[GFN1-xTB (tight binding)] Se8W3Zr (P-6m2, hexagonal): elastic stiffness coefficient c44 = 9.98 GPa, polycrystalline Poisson's ratio ν (Hill average) = 0.275